First-principles data

indium gallium oxide (amorphous, 2 In per 1 Ga), O atom (neighbours Ga at 1.87 Å (which has 4 O), Ga at 1.88 Å (4 O), In at 2.15 Å (5 O); 1.97 Å from the defect) at an O vacancy (charge 0; the missing O was bonded to 3 In and 1 Ga; nearest metals In at 1.7 Å, In at 2.0 Å, Ga at 2.2 Å, In at 2.7 Å and Ga at 3.3 Å), spectrum broadened by 1 eV, photon energies calibrated using the experimental ZnO peak / LAK with a full core hole on r2SCAN geometries (remark: such values missed their lab check; a learned potential made the glass; includes a lasting rearrangement of the glass) / onset of the O K-edge absorption (where the cross-section reaches 0.25 Mb) 532.43 eV / centroid of the O K-edge absorption (over 528 to 548 eV) 538.76 eV / peak energy of the O K-edge absorption (1st of 2 peaks) 534.5 eV / peak energy of the O K-edge absorption (2nd of 2 peaks) 540.5 eV
GaN, (As_N–As_N) defect complex, charge +1, spin 1/2, about Cs symmetry, nucleus: N with 4 Ga at 1.92 to 1.96 Å, 3.32 Å from the atom with the most spin, mean of 2 alike / HSE06 / net p spin on the atom (in its PAW sphere) 0.040 electrons